DFT results

ωB97X-D3(BJ) gives gaseous Mo(CO)2⁺ (sextet, cation of: dicarbonylmolybdenum) a Hirshfeld charge of the molybdenum atom of 0.59 e, a net charge on each carbonyl ligand from Hirshfeld population analysis of 0.20 e, an integrated spin density on the Mo atom (Hirshfeld partitioning) of 4.60 and a net spin population on each carbon monoxide ligand by Hirshfeld partitioning of 0.20.

HSE06 on r2SCAN geometries predicts that InGaZnO4 (R3m) with Mg on 25% of the Zn sites (3.1×10²¹ cm⁻³) (crystal with Ga and Zn in separate layers, periodic array of neutral dopants, at the undoped r2SCAN lattice, no spin-orbit coupling) (remark: not checked against measurements) has a host-band free-carrier density normalised to the dopant density of 0.00, a theoretical undoped host band gap of 2.996 eV and a theoretical lowest unoccupied minus highest occupied band energy in the doped supercell over the k-point set of 3.224 eV.

HSE06 on r2SCAN geometries gives a Ga atom (bonded to 4 O; to 5 O without the defect; 2.48 Å from the defect) at an O vacancy (charge 0; the missing O was bonded to 2 Ga and 1 Zn; nearest metals Ga at 1.3 Å, Zn at 1.9 Å, Ga at 2.5 Å, Ga at 3.1 Å and Zn at 3.4 Å) in InGaZnO4 in the amorphous phase (remark: such values missed their lab check; a learned potential made the glass) a NQCC C_Q for Ga-71 of 11.5 MHz.

r2SCAN molecular dynamics gives a recoiling O atom in silica (SiO2) (α-quartz type, PKA coordinated by 2 Si, 180-atom supercell, 0 K, recoil direction [0.1 0.09 -0.19 1], 54° from the direction to a bonded neighbor, impact parameter 1.3 Å with the Si atom 1.0 Å ahead, PKA energy 15.7 eV, single trajectory) an instantaneous KE of the primary recoil (t = 27.39 fs) of 1.13 eV, an instantaneous KE of the primary recoil (t = 41.02 fs) of 0.35 eV, an instantaneous KE of the primary recoil (t = 62.54 fs) of 0.53 eV, an instantaneous KE of the primary recoil (t = 92.5 fs) of 0.24 eV, an instantaneous KE of the primary recoil (t = 141.25 fs) of 0.05 eV and an instantaneous KE of the primary recoil (t = 208.75 fs) of 0.22 eV.

RPBE//rev-vdW-DF2 gives the elementary step SiCl3CH3* + * → CH3* + SiCl3* on Ni(111) (remark: the path may rise further; only an estimate, as no saddle converged; further bonds break past the saddle; the reactant is unbound in this method, so this means little) an activation barrier relative to the adsorbed reactant of 0.78 eV.

r2SCAN-D4/SMD//B3LYP-D4 predicts that the oxidative attack of peracetic acid on the Ge–Si bond of GeF3–SiH3 (a cluster mimicking SiGe) in aqueous medium (1 M etchant, +3 explicit H2O, multi-step oxidation) (remark: this method missed its lab check; ωB97M-V's barriers for Ge and SiGe are far above those from measured etch rates) has a Gibbs energy of activation at 25 °C taken as the largest increase from the reactants or any preceding minimum of 30.2 kJ/mol and a log10 of the pseudo-first-order Eyring rate constant per bond in s⁻¹ at 25 °C and 1 mol/L etchant of 7.5.

DLPNO-CCSD(T)/CBS//B3LYP-D4 plus ωB97M-V/SMD solvation with no outer waters and a literature proton hydration energy gives the deprotonation of C2H4N3⁺ to C2H3N3 and H⁺ in aqueous solution (ligand, in any protonation state: 1,2,4-triazole) (remark: the same calculation in ωB97M-V/SMD missed its lab check; the method's mean absolute error on like measurements is 3.2 log units) an acidity constant pK_a at 25 °C of -0.1.

r2SCAN+rVV10 gives Sr- and W-codoped o-ZrO2 (Pca2₁), Sr at 3.12% and W at 3.12% of the cation sublattice (fully relaxed, one Zr30SrWO64 special quasirandom structure (SQS), single-domain, x_1 along the long axis and x_3 along P, with P referenced to fluorite) a clamped-ion piezoelectric constant e33 of 0.65 C/m², an internal-strain term of e33 of -2.53 C/m² and an elastic stiffness coefficient C33, clamped-ion contribution of 420 GPa.

r2SCAN predicts that Cd on Hf's site in monoclinic HfO2 (space group P21/c) (net spin 0 μB at charge 0 and 1 μB at charge -1) (remark: one charge is never the lowest (negative U); such energies were too low in their lab check) has a vertical transition energy for radiative electron capture, initial charge state 0 of 0.15 eV.

r2SCAN+rVV10 gives one triplet O2 molecule in a-SiOCN (11 at.% H, Si40O40N18C10H14 supercell) (at one cell's bottleneck, in a ring of 11 Si, 1 C, 3 N and 7 O atoms, centred 2.2 Å from the nearest atom of the undisturbed glass, closest contact O to H 2.36 Å) (remark: the glass is a bond-switching model; the search can miss sites where the gas takes an electron or reacts) a jump distance of 5.1 angstrom, a Δr_max of the glass atoms (initial to final state of the jump) of 0.1 angstrom, a diffusion barrier of that individual hop from its less stable site, with coarser settings of 0.25 eV and a hopping barrier for that one jump from its deeper minimum, using coarser settings of 0.25 eV.

PBEsol ΔSCF on HSE06 geometries gives an O atom (bonded to 1 Al at 1.76 Å and 2 In at 2.10 to 2.23 Å; 0.1 Å into the amorphous Al2O3 from the interface) in a stack of Al2O3 on In-terminated InAs(001) (remark: atoms' shifts narrowly missed their lab check; one small model of the interface) a ΔBE(O 1s) vs. the amorphous Al2O3 interior mean of -0.92 eV, an O 1s XPS shift (initial-state part, referenced to the average peak position inside the amorphous Al2O3 film) of 0.41 eV and a final-state term of ΔEB(O 1s) relative to the mean line inside the a-Al2O3 of -1.33 eV.

HISS predicts that oxygen vacancy in 3:2:1 amorphous In-Ga-Zn oxide (In:Ga:Zn cation ratio) (174-atom cell, configuration 3, Fermi energy at the conduction band edge, ½O2 reference) (remark: a learned potential made the glass; not checked against measurements; corrected for the glass's own relaxation) has an E_f + Em (lowest formation energy, long-range migration barrier), q = +2 of 4.25 eV.

optB88-vdW//rev-vdW-DF2 predicts that N(CH3)3 on Ir(111) (in-plane cell area 1.03 nm²) has a mean adsorption energy per adsorbate at 1.0 per nm² (negative values mean binding) of -1.47 eV, a mean adsorption energy per adsorbate at 1.9 per nm² (negative values mean binding) of -1.25 eV, a mean adsorption energy per adsorbate at 2.9 per nm² (negative values mean binding) of -1.06 eV and a mean adsorption energy per adsorbate at 3.9 per nm² (negative values mean binding) of -0.86 eV.

ωB97M-V/SMD//B3LYP-D4 gives the fifth intermediate in the aqueous cleavage of the Si-N bond of Si(NH2)3-NHSi(NH2)3 (a cluster model of silicon nitride) by HF with H3O⁺ (3 further explicit waters, etchant at 1 mol/L, its parts already together, associative path; at this point: adduct) a Wiberg bond order between the central Si and the leaving N of 0.66, an IAO-derived charge of the silicon center of 1.78 e and a leaving-nitrogen IAO charge of -1.19 e.

LC-ωPBE-D3(BJ)/SMD//B3LYP-D4 predicts that Ga-P bond breaking by acid hydrolysis (H3O⁺, aqueous) in the Ga(OH)2(H2O)-PH2 cluster model of GaP (explicit solvation by 2 extra waters, 1 molar etchant, hydrolytic mechanism) (remark: this method missed its lab check; a structure keeps a stray imaginary mode; includes the metal's uptake of water; the metal may hold too few waters) has a ΔG of INT relative to isolated reactants at 25 °C (bond uncleaved, no new non-water ligand on the metal) of -19.2 kJ/mol.

RPBE//PBE0-D3(BJ) gives the gas-phase reaction SiHCl3 → SiHCl2 + Cl (remark: not checked against measurements) a reaction enthalpy at 298 K of 416.9 kJ/mol.